Computed values

Calculations on a neutral Pt vacancy (V_Pt) (site 1 of 3) in Sr2Pt4AlGe3 in P-4m2, no. 115 (30-atom host supercell) with PBEsol yield a density of states N(E) averaged over approximately EF ± 0.4 eV of 0.495 states/eV per atom. Calculations on Sc2HfZr4Ti in P4/mmm, no. 123 with WC yield a density of states N(E) averaged over approximately EF ± 0.4 eV of 1.526 states/eV per atom. Calculations on Cl substituting for O (Cl_O) (5-fold site) in Ba2YZrO6 in C2/m, no. 12 (1 of 18 replaced) with AM05 yield a density of states N(E) averaged over approximately EF ± 0.4 eV of 0.756 states/eV per atom. With optB88-vdW, we obtain for a neutral Hf vacancy (V_Hf) (next to 3 C and 1 N) in Hf2CN in R3m, no. 160 (28-atom host supercell) a density of states N(E) averaged over approximately EF ± 0.4 eV of 0.247 states/eV per atom. Calculations on neutral C in an interstitial position (C_i) in Au3In in Pm-3m, no. 221 (32-atom host supercell) with r2SCAN+SOC yield a density of states N(E) averaged over approximately EF ± 0.4 eV of 0.329 states/eV per atom. Calculations on Hf5Se7Te3 in P3m1 with rVV10 yield a density of states N(E) averaged over approximately EF ± 0.4 eV of 0.230 states/eV per atom. Calculations on RhInBi in F-43m, no. 216 with r2SCAN yield a density of states N(E) averaged over approximately EF ± 0.4 eV of 0.422 states/eV per atom. With HSE06, we obtain for Fe3Co3Ni4 in P3m1 a density of states N(E) averaged over approximately EF ± 0.4 eV of 0.416 states/eV per atom, a spin polarisation of the electronic states near the Fermi level of -48.93 % and a highest spin magnetic moment among all atomic sites of 3.148 μ_B. Calculations on HfPt6Cu in P4/mmm, no. 123 with PBEsol yield a density of states N(E) averaged over approximately EF ± 0.4 eV of 0.768 states/eV per atom. With HSE12, we obtain for Pt substituting for Cu (Pt_Cu) in AgCuAl6 in Fm-3m, no. 225 (1 of 4 replaced) (remark: doubtful) a density of states N(E) averaged over approximately EF ± 0.4 eV of 0.314 states/eV per atom. With LDA, we obtain for In substituting for Co (In_Co) in Co3Si in P6_3/mmc, no. 194 (1 of 18 replaced) a density of states N(E) averaged over approximately EF ± 0.4 eV of 1.362 states/eV per atom. With r2SCAN, we obtain for Sc2Ti2MoAl3 in F222, no. 22 (remark: doubtful: the average over energy may be far from the value at the Fermi level itself, and can even change the other way) a density of states N(E) averaged over approximately EF ± 0.4 eV of 0.490 states/eV per atom. With LDA, we obtain for Ti3In2Se6 in C2/m a density of states N(E) averaged over approximately EF ± 0.4 eV of 0.584 states/eV per atom. Calculations on Ge substituting for O in CuO in P42/mmc (1 in 16) with r2SCAN+rVV10 yield a density of states N(E) averaged over approximately EF ± 0.4 eV of 0.503 states/eV per atom. Calculations on Nb2MoVS8 in Pmm2 with LDA yield a density of states N(E) averaged over approximately EF ± 0.4 eV of 0.599 states/eV per atom, a spin polarisation of the electronic states near the Fermi level of -3.05 % and a highest spin magnetic moment among all atomic sites of 0.794 μ_B. With PBEsol, we obtain for TiMoC2 in R-3m, no. 166 a density of states N(E) averaged over approximately EF ± 0.4 eV of 0.348 states/eV per atom. With HSE06, we obtain for Au2Cu4Sn5Bi in P3m1, no. 156 a density of states N(E) averaged over approximately EF ± 0.4 eV of 0.314 states/eV per atom. With r2SCAN+D3(BJ), we obtain for TaAu4 in I4/mmm a density of states N(E) averaged over approximately EF ± 0.4 eV of 0.421 states/eV per atom. With r2SCAN, we obtain for Cu substituting for Rh (Cu_Rh) in LaRhNiAl2 in Cmme, no. 67 (1 of 6 replaced) a density of states N(E) averaged over approximately EF ± 0.4 eV of 0.639 states/eV per atom. Calculations on neutral H in an interstitial position (H_i) in Pa3P4 in I-43d, no. 220 (28-atom host supercell) with revTPSS yield a density of states N(E) averaged over approximately EF ± 0.4 eV of 1.217 states/eV per atom. With HSE06, we obtain for S substituting for P (S_P) in Y2Pt6P in C2/m, no. 12 (25% S substitution) a density of states N(E) averaged over approximately EF ± 0.4 eV of 0.299 states/eV per atom. Calculations on Ag substituting for Ni in AuNiBi in F-43m (1 in 8) with r2SCAN yield a density of states N(E) averaged over approximately EF ± 0.4 eV of 0.463 states/eV per atom. With PBEsol, we obtain for Cl substituting for S (Cl_S) (site 1 of 3) in Ti4PdS8 in C2/m, no. 12 (1 of 16 replaced) a density of states N(E) averaged over approximately EF ± 0.4 eV of 0.399 states/eV per atom. With LDA, we obtain for Cu8In3Sn in P3m1 a density of states N(E) averaged over approximately EF ± 0.4 eV of 0.272 states/eV per atom.